Calculated properties

crystal; symmetry; functional; magnetic moment [μB/atom]
Cd2Hg2Se3Te; P-4m2; r²SCAN+rVV10; 0.00
Ga6Na4Pd7; Im-3m; r2SCAN; 0.00
Mg2PtSi; P6_3/mmc; r2SCAN; 0.00
Ba2Ta2O7; Immm; r2SCAN; 0.00